We ran DD-RSH-CAM on Mg_{Ga} in In₂GaF₅ [C2/c] (remark: further charges may be stable) and found that its (0/-1) CTL above the VBM is 0.98 eV and its (0/-1) CTL below the CBM is 2.68 eV.

When Feᵢ in hexagonal gallium nitride is calculated with r²SCAN with HSE06 band edges, the (+3/+2) CTL above the VBM is 0.41 eV, the (+3/+2) CTL below the CBM is 2.79 eV, the (+2/+1) CTL above the VBM is 1.75 eV, the (+2/+1) CTL below the CBM is 1.45 eV, the (+1/0) CTL above the VBM is 2.95 eV and the (+1/0) CTL below the CBM is 0.25 eV.

When Mg_{Li} in LiCaYBr₆ [P-31c] is calculated with r²SCAN+rVV10 with HSE06 band edges (remark: further charges may be stable), the (+1/0) CTL above the VBM is 4.31 eV and the (+1/0) CTL below the CBM is 0.91 eV.

We ran r²SCAN+rVV10 with HSE06 band edges on F_{Se} in YSbSe₃ [P2₁/m] (reduced coordinates (0.1, 0.25, 0.66), position 2e) and found that its (+1/0) CTL above the VBM is 0.79 eV and its (+1/0) CTL below the CBM is 0.54 eV.

When Fe_{Nb} in KCu₂NbSe₄ [Ama2] is calculated with r²SCAN+rVV10 with HSE06 band edges, the (+1/0) CTL above the VBM is 0.34 eV, the (+1/0) CTL below the CBM is 1.87 eV, the (0/-1) CTL above the VBM is 0.90 eV, the (0/-1) CTL below the CBM is 1.31 eV, the (-1/-2) CTL above the VBM is 1.43 eV and the (-1/-2) CTL below the CBM is 0.79 eV.

We ran HSE06 hybrid DFT on Mg_{Cu} in CuInW₂O₈ [C2/c] (remark: further charges may be stable) and found that its (+1/0) CTL above the VBM is 1.61 eV and its (+1/0) CTL below the CBM is 0.07 eV.

We ran r²SCAN with HSE06 band edges on Mn_{Be} in SrBe₂N₂ [I4/mcm] (remark: further charges may be stable) and found that its (+2/+1) CTL above the VBM is 0.85 eV, its (+2/+1) CTL below the CBM is 2.22 eV, its (+1/0) CTL above the VBM is 1.98 eV and its (+1/0) CTL below the CBM is 1.09 eV.

We ran r²SCAN+rVV10 with HSE06 band edges on Hᵢ in InGeTe₃ [R-3] and found that its (+1/-1) CTL above the VBM is 0.89 eV and its (+1/-1) CTL below the CBM is 0.26 eV.

We ran r²SCAN+rVV10 with HSE06 band edges on Co on Mg's site in Mg2CdZn2Te5 [I-4m2] and found that its (0/-1) CTL above the VBM is 1.70 eV and its (0/-1) CTL below the CBM is 0.62 eV.

We ran HSE06 hybrid DFT on Pr on Zn's site in Zn5TeSe4 [I-4m2] (site 4e at 0 0 0.4) (remark: 4f levels left out) and found that its (+1/0) CTL above the VBM is 2.05 eV and its (+1/0) CTL below the CBM is 0.02 eV.

When an As_{Si}-Mg_{Si} pair in alpha-quartz silica is calculated with r2SCAN meta-GGA (remark: the host may rearrange around As_Si–Mg_Si(+2); the host may rearrange around As_Si–Mg_Si(+1)), the (+2/+1) CTL above the VBM is -0.46 eV.

We ran HSE06 hybrid DFT on O vacancy in Al3O3N [R-3m] and found that its (+2/+1) CTL above the VBM is 2.16 eV, its (+2/+1) CTL below the CBM is 3.69 eV, its (+1/0) CTL above the VBM is 2.42 eV, its (+1/0) CTL below the CBM is 3.43 eV, its (0/-1) CTL above the VBM is 5.65 eV and its (0/-1) CTL below the CBM is 0.21 eV.